| formula | symmetry | case | theory | remark | result |
|---|---|---|---|---|---|
| CGeSi6 | R3m | +2.4% strain applied along the [1-100] axis | LDA | - | V/N 18 Å³/atom |
| Ga2W | R-3m | - | optB88-vdW | doubtful: it includes the strain energy of another functional's geometry | E_f 0.6 eV per atom |